- Si0.5Ge0.5(100)-(2×1):F (one F per dimer atom), etch step (*Ge)(*Si)GeF2 + HF(g) → (*Ge)GeF3 + *SiH (HF breaking the Ge-Si back bond; once the site has reacted with 1 F2), at the Ge coordinated before reaction to two F (1.72, 1.78 Å), one Si (2.40 Å) and one Ge (2.43 Å), the 2.40 Å bond breaking, 1.22 nm² cell: transition-state theory on HSE06-D3(BJ)//r2SCAN+rVV10 with a CCSD(T) cluster correction (remark: r2SCAN+rVV10 missed its lab check on barriers; one random arrangement of the alloy) log base 10 of the number of barrier crossings per second per open site from the gas at 25 °C and 1 Torr -28.4, log base 10 of the number of barrier crossings per second per open site from the gas at 250 °C and 1 Torr -15.1, log base 10 of the number of barrier crossings per second per open site from the gas at 600 °C and 1 Torr -7.8, log10 k (k in s⁻¹, reaction from the adsorbed state, 25 °C) -24.9, log10 k (k in s⁻¹, reaction from the adsorbed state, 250 °C) -8.8, log10 k (k in s⁻¹, reaction from the adsorbed state, 600 °C) -0.1
- α-cristobalite SiO2(101) with a single-silanol surface concentration of 4.9 × 10¹⁴ cm⁻², reaction O-AlMe(OH)* + H2O → O-Al(OH)2* + CH4 (co-reactant's ligand exchange; following O-H* + AlMe3 → O-AlMe2* + CH4 and then O-AlMe2* + H2O → O-AlMe(OH)* + CH4; the grafted Al is bonded to one O and one OH of the surface), periodic cell with a 1.63 nm² cross section: transition-state theory on HSE06-D3(BJ)//r2SCAN+rVV10 with a ωB97M-V cluster correction (remark: r2SCAN+rVV10 missed its lab check on barriers) decadic logarithm of the rate of passage over the barrier (s⁻¹ per empty site) starting from gas at 1 Torr and 200 °C -2.9, decadic logarithm of the rate of passage over the barrier (s⁻¹ per empty site) starting from gas at 1 Torr and 300 °C -2.2, decadic logarithm of the rate of passage over the barrier (s⁻¹ per empty site) starting from gas at 1 Torr and 400 °C -1.6, base-10 logarithm of the forward reaction rate constant (s⁻¹) from the adsorbed complex at 100 °C -6.0, base-10 logarithm of the forward reaction rate constant (s⁻¹) from the adsorbed complex at 200 °C -2.1, base-10 logarithm of the forward reaction rate constant (s⁻¹) from the adsorbed complex at 300 °C 0.5
- adsorbate-free RuO2(110), etch step CHF3(g) → CHF2 (on 1 O and 1 Ru) + F (on 1 Ru) (CHF3 breaking its C-F bond), lateral cell area of 1.18 nm²: transition-state theory on r2SCAN+rVV10 (remark: not checked against measurements; r2SCAN+rVV10's magnetism here may be an artefact) log10 of the rate in s⁻¹ at which a free site reacts over the barrier with the gas at 1 Torr, 250 °C -7.0, log10 of the rate in s⁻¹ at which a free site reacts over the barrier with the gas at 1 Torr, 600 °C -3.5, log10 of the surface reaction rate constant in s⁻¹ at 25 °C, from the adsorbed state -14.3, log10 of the surface reaction rate constant in s⁻¹ at 250 °C, from the adsorbed state -2.8, log10 of the surface reaction rate constant in s⁻¹ at 600 °C, from the adsorbed state 3.4
- (111) surface of germanium with every outermost atom terminated by a single hydrogen atom, etch step (*Ge)SiH2F + HCl(g) → *GeH + SiH2ClF(g) (HCl breaking the last Si-Ge back bond), periodic slab with a lateral area of 1.25 nm²: transition-state theory on HSE06-D3(BJ)//r2SCAN+rVV10 (remark: r2SCAN+rVV10 missed its lab check on barriers) log base 10 of the number of barrier crossings per second per open site from the gas at 25 °C and 1 Torr -14.4, log base 10 of the number of barrier crossings per second per open site from the gas at 250 °C and 1 Torr -7.3, log base 10 of the number of barrier crossings per second per open site from the gas at 600 °C and 1 Torr -3.3, log10 k (k in s⁻¹, reaction from the adsorbed state, 25 °C) -9.0, log10 k (k in s⁻¹, reaction from the adsorbed state, 250 °C) -0.3
- β-Si3N4(0001) with 6.0 OH and 6.0 NH per nm², reaction O-H* + AlMe3 → O-AlMe2* + CH4 (first ligand exchange), 1.50 nm² cell: transition-state theory on r2SCAN+rVV10 (remark: this method missed its lab check on barriers) decadic logarithm of the rate of passage over the barrier (s⁻¹ per empty site) starting from gas at 1 Torr and 400 °C 4.4, base-10 logarithm of the forward reaction rate constant (s⁻¹) from the adsorbed complex at 100 °C 5.2, base-10 logarithm of the forward reaction rate constant (s⁻¹) from the adsorbed complex at 200 °C 6.8, base-10 logarithm of the forward reaction rate constant (s⁻¹) from the adsorbed complex at 300 °C 7.9, base-10 logarithm of the forward reaction rate constant (s⁻¹) from the adsorbed complex at 400 °C 8.6
- fluorinated wurtzite ZnO(10-10), with 11.9 F per nm², ligand transfer F* + SiFCl3 → Cl* + SiF2Cl2, which hands Cl to a top Zn atom (originally bonded to 4 F and 1 O), 1.34 nm² cell: transition-state theory on ωB97M-V//r2SCAN+rVV10 (remark: r2SCAN+rVV10 missed its lab check on barriers; the surface is metastable, as it has a lower form) log10 of the rate in s⁻¹ at which a free site reacts over the barrier with the gas at 1 Torr, 150 °C 0.9, log10 of the rate in s⁻¹ at which a free site reacts over the barrier with the gas at 1 Torr, 250 °C 0.9, log10 of the rate in s⁻¹ at which a free site reacts over the barrier with the gas at 1 Torr, 350 °C 0.9, log10 of the surface reaction rate constant in s⁻¹ at 150 °C, from the adsorbed state 6.8, log10 of the surface reaction rate constant in s⁻¹ at 250 °C, from the adsorbed state 7.8, log10 of the surface reaction rate constant in s⁻¹ at 350 °C, from the adsorbed state 8.5
- Pd(111) clean surface, reaction N2H4 → NHNH2* + H* (dissociative adsorption), 1.05 nm² slab cell: transition-state theory on RPBE//r2SCAN+rVV10 (remark: r2SCAN+rVV10 missed its lab check on barriers; its electronic state is in doubt) decadic logarithm of the rate per available site in 1/s, from the gas phase over the barrier, at 1 Torr and 300 °C -4.2, decadic logarithm of the rate per available site in 1/s, from the gas phase over the barrier, at 1 Torr and 400 °C -3.4, log10 of the surface reaction rate constant in s⁻¹, starting from the adsorbed state, at 100 °C 2.0, log10 of the surface reaction rate constant in s⁻¹, starting from the adsorbed state, at 200 °C 4.3, log10 of the surface reaction rate constant in s⁻¹, starting from the adsorbed state, at 300 °C 5.8, log10 of the surface reaction rate constant in s⁻¹, starting from the adsorbed state, at 400 °C 6.9
- amorphous Si2N2O with 1.7 NH2, 3.4 OH and 3.4 NH per nm², etch step (*NH)(*O)SiF2 + HF(g) → (*NH)SiF3 + *OH (HF breaking the Si-O back bond; once the site has reacted with 1 HF), at the Si that starts bonded to F at 1.58, F at 1.60, O at 1.62 and N at 1.68 Å, whose 1.62 Å bond breaks, 1.18 nm² cell: transition-state theory on RPBE//r2SCAN+rVV10 (remark: r2SCAN+rVV10 missed its lab check on barriers; a higher saddle may lie on the way; its edge-sharing tetrahedra may be unusually reactive; one patch of a glass that a learned potential made; one site of one small amorphous model; the surface is metastable, as it has a lower form) log base 10 of the number of barrier crossings per second per open site from the gas at 250 °C and 1 Torr -11.6, log base 10 of the number of barrier crossings per second per open site from the gas at 600 °C and 1 Torr -6.2, log10 k (k in s⁻¹, reaction from the adsorbed state, 25 °C) -22.3, log10 k (k in s⁻¹, reaction from the adsorbed state, 250 °C) -7.5, log10 k (k in s⁻¹, reaction from the adsorbed state, 600 °C) 0.5
- tetragonal SrTiO3(001) (clean, TiO2-terminated), etch step Br2(g) → Br (on 1 O) + Br (on 1 Ti) (Br2 breaking its Br-Br bond), lateral cell area of 1.21 nm²: transition-state theory on r2SCAN+rVV10 (remark: not checked against measurements; a lower path may exist) log10 of the rate in s⁻¹ at which a free site reacts over the barrier with the gas at 1 Torr, 600 °C 4.2, log10 of the surface reaction rate constant in s⁻¹ at 25 °C, from the adsorbed state 7.3, log10 of the surface reaction rate constant in s⁻¹ at 250 °C, from the adsorbed state 9.4, log10 of the surface reaction rate constant in s⁻¹ at 600 °C, from the adsorbed state 10.5
- (100) surface of LiF, ligand transfer F* + BBr3 → Br* + BFBr2, which hands Br to a top Li atom (originally bonded to 5 F), lateral cell area of 1.18 nm²: transition-state theory on r2SCAN+rVV10 (remark: this method missed its lab check on barriers; a lower path may exist; the saddle may be that of another motion) log10 of the rate in s⁻¹ at which a free site reacts over the barrier with the gas at 1 Torr, 150 °C 4.5, log10 of the rate in s⁻¹ at which a free site reacts over the barrier with the gas at 1 Torr, 250 °C 3.9, log10 of the rate in s⁻¹ at which a free site reacts over the barrier with the gas at 1 Torr, 350 °C 3.5, log10 of the surface reaction rate constant in s⁻¹ at 150 °C, from the adsorbed state 6.4, log10 of the surface reaction rate constant in s⁻¹ at 250 °C, from the adsorbed state 7.6, log10 of the surface reaction rate constant in s⁻¹ at 350 °C, from the adsorbed state 8.4
- (111) surface of silicon with every outermost atom terminated by a single hydrogen atom, etch step (*Si)SiBr3 + HBr(g) → *SiH + SiBr4(g) (HBr breaking the last Si-Si back bond; once the site has reacted with 2 HBr), periodic slab with a lateral area of 1.15 nm²: transition-state theory on HSE06-D3(BJ)//r2SCAN+rVV10 (remark: r2SCAN+rVV10 missed its lab check on barriers) log base 10 of the number of barrier crossings per second per open site from the gas at 25 °C and 1 Torr -17.6, log base 10 of the number of barrier crossings per second per open site from the gas at 250 °C and 1 Torr -8.6, log base 10 of the number of barrier crossings per second per open site from the gas at 600 °C and 1 Torr -3.6, log10 k (k in s⁻¹, reaction from the adsorbed state, 25 °C) -12.2, log10 k (k in s⁻¹, reaction from the adsorbed state, 250 °C) -1.6, log10 k (k in s⁻¹, reaction from the adsorbed state, 600 °C) 4.1
- diamond(111), with one H on each top C atom, etch step (*C)3CH + HF(g) → (*C)2CHF + *CH (HF breaking the C-C back bond), 0.88 nm² cell: transition-state theory on HSE06-D3(BJ)//r2SCAN+rVV10 (remark: r2SCAN+rVV10 missed its lab check on barriers) log base 10 of the number of barrier crossings per second per open site from the gas at 25 °C and 1 Torr -93.4, log base 10 of the number of barrier crossings per second per open site from the gas at 250 °C and 1 Torr -52.1, log base 10 of the number of barrier crossings per second per open site from the gas at 600 °C and 1 Torr -30.1, log10 k (k in s⁻¹, reaction from the adsorbed state, 25 °C) -87.2
- clean InSb(110), reaction AsH3(g) → AsH2* + H* (dissociative adsorption; AsH2 goes to the In atom and H to the Sb atom) at two bonded surface atoms (bare In and bare Sb), 1.80 nm² cell: transition-state theory on RPBE//r2SCAN+rVV10 (remark: r2SCAN+rVV10 missed its lab check on barriers) decadic logarithm of the rate per available site in 1/s, from the gas phase over the barrier, at 1 Torr and 300 °C -6.7, decadic logarithm of the rate per available site in 1/s, from the gas phase over the barrier, at 1 Torr and 400 °C -5.2, decadic logarithm of the rate per available site in 1/s, from the gas phase over the barrier, at 1 Torr and 500 °C -4.1
- bare Au(111), reaction SiH4 → SiH3* + H* (dissociative adsorption), 1.16 nm² cell: transition-state theory on r2SCAN+rVV10 (remark: this method missed its lab check on barriers) decadic logarithm of the rate per available site in 1/s, from the gas phase over the barrier, at 1 Torr and 100 °C 3.0, decadic logarithm of the rate per available site in 1/s, from the gas phase over the barrier, at 1 Torr and 200 °C 3.0, decadic logarithm of the rate per available site in 1/s, from the gas phase over the barrier, at 1 Torr and 300 °C 3.0, decadic logarithm of the rate per available site in 1/s, from the gas phase over the barrier, at 1 Torr and 400 °C 3.1, log10 of the surface reaction rate constant in s⁻¹, starting from the adsorbed state, at 100 °C 7.7, log10 of the surface reaction rate constant in s⁻¹, starting from the adsorbed state, at 200 °C 8.4
- clean β2(2×4)-reconstructed GaAs(001), reaction CCl4(g) → CCl3* + Cl* (dissociative adsorption; CCl3 goes to the As atom and Cl to the Ga atom) at a threefold atom at the trench's edge and the dimer atom that it bears (bare Ga and bare As), 2.55 nm² slab cell: transition-state theory on HSE06-D3(BJ)//r2SCAN+rVV10 (remark: r2SCAN+rVV10 missed its lab check on barriers; a carrier lies partly on the slab's underside; a spin crossing wasn't calculated; a structure isn't fully relaxed; its electronic state is in doubt; the path was followed in a higher electronic state) decadic logarithm of the rate per available site in 1/s, from the gas phase over the barrier, at 1 Torr and 400 °C 2.3, decadic logarithm of the rate per available site in 1/s, from the gas phase over the barrier, at 1 Torr and 550 °C 2.4, decadic logarithm of the rate per available site in 1/s, from the gas phase over the barrier, at 1 Torr and 700 °C 2.5, log10 of the surface reaction rate constant in s⁻¹, starting from the adsorbed state, at 400 °C 8.3, log10 of the surface reaction rate constant in s⁻¹, starting from the adsorbed state, at 550 °C 9.0, log10 of the surface reaction rate constant in s⁻¹, starting from the adsorbed state, at 700 °C 9.6
- clean InN(0001)-2×2 with In adatoms, reaction NH2N(CH3)2(g) → NH2* + N(CH3)2* (dissociative adsorption; NH2 goes to the In rest atom and N(CH3)2 to the In adatom) at an adatom and the nearest rest atom (bare In and bare In), 1.30 nm² cell: transition-state theory on r2SCAN+rVV10 (remark: this method missed its lab check on barriers; its electronic state is in doubt) decadic logarithm of the rate per available site in 1/s, from the gas phase over the barrier, at 1 Torr and 700 °C 4.6
- adsorbate-free TiC(100), etch step SF6(g) → 2 F (each on 1 Ti) + SF4 (on 1 Ti), where the SF4 is held only through its F, with no bond from its S to the surface (SF6 breaking its S-F bond), lateral cell area of 1.21 nm²: transition-state theory on RPBE//r2SCAN+rVV10 (remark: not checked against measurements; a lower path may exist) log10 of the rate in s⁻¹ at which a free site reacts over the barrier with the gas at 1 Torr, 25 °C -3.8, log10 of the rate in s⁻¹ at which a free site reacts over the barrier with the gas at 1 Torr, 250 °C -0.6, log10 of the rate in s⁻¹ at which a free site reacts over the barrier with the gas at 1 Torr, 600 °C 1.4